First-principles data

| crystal | symmetry | system | method | volume per atom [Å^3/atom] |
|---|---|---|---|---|
| GaAlAsSb | P3m1 | - | DFT (PBEsol) | 25.7 |
| NbVB$_{8}$ | #12 | at 6 GPa | r2SCAN meta-GGA | 8.3 |
| Mo2SeTe3 | Pm | +3% uniaxial strain along [100] | r2SCAN+D3(BJ) | 25.0 |
| InGaPSb | #156 | - | PET-MAD-S 1.6 (machine-learned potential) | 27.4 |
| Hg$_{3}$SSe$_{2}$ | #156 | under uniaxial strain of -0.8% in the [11-20] direction | r2SCAN meta-GGA | 28.3 |
| In$_{4}$GaAsBi$_{4}$ | #160 | - | PET-OMat-S (machine-learned potential) | 36.8 |
| Pb$_{2}$MgS$_{3}$ | #164 | - | mBEEF | 23.5 |
| YHCl$_{2}$ | #194 | - | DFT-LDA | 18.3 |
| CuYIn | #194 | - | PET-OMAD-S (machine-learned potential) | 20.8 |
| Bi$_{4}$Sb$_{2}$S$_{3}$ | #164 | - | HSE06+D3 | 28.5 |
| GeSi3 | P-4m2 | +1.6% uniaxial strain along [100] | GFN1-xTB (tight binding) | 22.7 |
| La$_{2}$ZnO$_{4}$ | #139 | - | r2SCAN+rVV10 | 14.5 |
| Nb4S3Se2Te3 | P3m1 | - | rVV10 | 23.7 |
| KBeP | #187 | - | MS2 | 20.6 |
| TiMo$_{3}$S$_{4}$Te$_{4}$ | #156 | under uniaxial strain of -0.5% in the [11-20] direction | r2SCAN+D3(BJ) | 21.7 |
| Ge$_{3}$C | #115 | - | GFN1-xTB (tight binding) | 18.3 |